{"formula": "RbYTiO4", "sg": "I4mm", "xc": "BLYP", "formation energy from the elements [eV/atom]": -3.07}
{"formula": "wurtzite GaN", "case": "under an applied pressure of 8 GPa", "xc": "PBEsol", "lowest q = 0 optical phonon frequency ν_opt (minus sign if imaginary) [cm-1]": 134.2, "average electronic part of the relative permittivity": 5.634, "directionally averaged long-wavelength refractive index": 2.374, "signed birefringence (n_ε − n_ω)": 0.038, "lab value": "GaN (P63mc) at ambient pressure: refractive index = 2.33; GaN (hexagonal, P63mc) at ambient pressure: electronic permittivity = 5.35 (298 K)"}
{"formula": "Ca2CdZnO4", "sg": "Pm", "xc": "LDA", "directionally averaged hole effective mass (harmonic mean) [m_e]": 1.322}
{"formula": "W3GeSi5", "sg": "Fmm2, No. 42", "case": "uniaxial ε_[001] = -3%, ε_⊥ = 0", "xc": "PBE", "ΔE vs. the undeformed cell [meV per atom]": 21.43, "uniaxial stress (tension positive) [GPa]": -17.16}